ordered KInI0.5Br2.5 in P1
functional: r²SCAN
formation energy from the elements: -1.41 eV atom⁻¹

ordered Sc3BiSe5.5S0.5 in Pm
functional: r²SCAN
formation energy from the elements: -1.54 eV atom⁻¹

Al4NP3 in Cm
functional: HSE06
remark: doubtful: it includes the strain energy of another functional's geometry
formation energy from the elements: -0.75 eV atom⁻¹

Pt2Pd8Bi in C2/m
functional: PBEsol
formation energy from the elements: -0.11 eV atom⁻¹

K4H4SeS3 in P1
functional: WC
remark: doubtful: it includes the strain energy of another functional's geometry
formation energy from the elements: -0.73 eV atom⁻¹

HfGe2 in Cmcm
functional: PET-OMat-S (machine-learned potential)
formation energy from the elements: -0.48 eV atom⁻¹

A15 SnTa3
functional: PBEsol
formation energy from the elements: -0.08 eV atom⁻¹

Li2CN2 in I4/mmm
functional: PET-OMAD-S (machine-learned potential)
formation energy from the elements: -0.73 eV atom⁻¹

In2ScYN4 in P4mm
functional: HSE06
formation energy from the elements: -0.81 eV atom⁻¹

Mo3TaSe2S4Te2 in Cm
functional: vdW-DF3-opt1
remark: doubtful: it includes the strain energy of another functional's geometry
formation energy from the elements: -0.79 eV atom⁻¹

Pt5In in Cmmm
functional: r²SCAN
formation energy from the elements: -0.28 eV atom⁻¹

Co4Fe5WVTi in P1
functional: PBEsol
formation energy from the elements: -0.13 eV atom⁻¹

In5N2As2Sb in Cm
functional: HSE06
remark: doubtful: it includes the strain energy of another functional's geometry
formation energy from the elements: 0.05 eV atom⁻¹

AgRbF2 in R-3m
functional: r²SCAN
remark: doubtful: it includes the strain energy of another functional's geometry
formation energy from the elements: -1.94 eV atom⁻¹

ordered HfS1.5Se0.5 in P-3m1
functional: r2SCAN+D3(BJ)
formation energy from the elements: -1.81 eV atom⁻¹

BiNb4Sc4As3 in Amm2
functional: SevenNet-l3i5 (machine-learned potential)
formation energy from the elements: -0.70 eV atom⁻¹

VFe2Pt6 in Fmmm
functional: MACE-MPA-0 (machine-learned potential)
formation energy from the elements: -0.36 eV atom⁻¹

Ba2SiS4 in Ama2
functional: HSE06
remark: doubtful: it includes the strain energy of another functional's geometry
formation energy from the elements: -1.74 eV atom⁻¹

Ta4WCrZr2C8 in P-1
functional: r²SCAN
formation energy from the elements: -0.62 eV atom⁻¹

Rh5IrWV in Amm2
functional: rVV10
remark: doubtful: it includes the strain energy of another functional's geometry
formation energy from the elements: -0.31 eV atom⁻¹

SnGe3 in R-3
functional: r2SCAN+rVV10
remark: doubtful: it includes the strain energy of another functional's geometry
formation energy from the elements: 0.14 eV atom⁻¹

InNiRbCl6 in P312
functional: LDA
remark: doubtful: it includes the strain energy of another functional's geometry
formation energy from the elements: -1.32 eV atom⁻¹

SnHgS in P2_1/m
functional: rMS-RPBEl
remark: doubtful: it includes the strain energy of another functional's geometry
formation energy from the elements: -0.17 eV atom⁻¹

PtIr2Co3Ti2 in C2/m
functional: SOGGA
formation energy from the elements: -0.51 eV atom⁻¹

HfNb2Ge in Cmcm
functional: r²SCAN
formation energy from the elements: -0.49 eV atom⁻¹

B7N4P3 in Cm
functional: r²SCAN
remark: doubtful: it includes the strain energy of another functional's geometry
formation energy from the elements: -0.44 eV atom⁻¹

VSiTe in P4/nmm, 2D sheet, 1 layer
functional: LDA
remark: doubtful: it includes the strain energy of another functional's geometry
formation energy from the elements: -0.33 eV atom⁻¹

RhSrGe3 in I4mm
functional: r2SCAN+SOC
remark: doubtful: it includes the strain energy of another functional's geometry
formation energy from the elements: -0.60 eV atom⁻¹

BiSr8Sb3O2 in Amm2
functional: MS-PBEl
remark: doubtful: it includes the strain energy of another functional's geometry
formation energy from the elements: -1.55 eV atom⁻¹

AlInSc in P-6m2
functional: LDA
remark: doubtful: it includes the strain energy of another functional's geometry
formation energy from the elements: -0.41 eV atom⁻¹

ordered Sr2.5Ca1.5NiS6 in R32
functional: HSE06
formation energy from the elements: -1.58 eV atom⁻¹

RuZn2Si in P63/mmc
functional: r2SCAN+SOC
formation energy from the elements: -0.26 eV atom⁻¹